Calculated properties

When the B_Al–Si_Al pair in aluminium nitride (charge -1, C1 symmetry, local vibrational mode: the highest of 4, mainly a stretch of N-Si) is calculated with DFT (r2SCAN), the fraction of the mode's kinetic energy on one N atom 1.69 Å from the defect Si atom is 0.69, the fraction of the mode's kinetic energy localized on the defect's Si atom is 0.21 and the inclination to the c axis of the motion of the silicon atom in the defect is 68 °. We ran LC-ωPBE-D3(BJ)/SMD//B3LYP-D4 on Si-O bond breaking by H2O in the water-solvated Si(OSiH3)(OH)2-OSiH3 cluster model of SiO2 (model with 4 extra explicit waters, reacting associatively in pure water) (remark: this method missed its lab check; in ωB97M-V/SMD it lies below a neighboring minimum, so is no barrier from that side) and found that its Gibbs free energy of TS3 (H transfer) relative to the separated reactants at 25 °C is 74.5 kJ/mol. When the reaction Ni(CH2CHCH2)(Cp)* → Ni(Cp)* + CH2CHCH2* on Ni-terminated δ-Ni2Si(100) (axes b < a < c) precovered with 1.9 CH2CHCH2 per nm² (1.05 nm² cell) is calculated with harmonic transition-state theory on r²SCAN+rVV10//rev-vdW-DF2 (remark: the same calculation in rev-vdW-DF2 missed its lab check on clean surfaces' barriers; the layer rearranges into a higher form than its reference, and a lower one may exist; no saddle was found on the path; may be too fast, as any rise to the separated fragments isn't counted), the decadic logarithm of the reactive sticking coefficient at 300 °C in the absence of blocking by the layer is 0.0. We ran RPBE//r²SCAN+rVV10 on the etch step (*O)3Si(NH2) + H2O(g) → (*O)2Si(NH2)(OH) + *OH (H2O breaking the Si-O back bond) on α-cristobalite SiO2(101) with 4.9 NH2 per 100 Å² (simulation cell of 1.63 nm²) (remark: not checked against measurements; the surface is metastable, as it has a lower form) and found that its initial-state adsorption energy Ead (negative for binding) is -0.11 eV and its E_rxn (product minus isolated reactants) is 0.40 eV.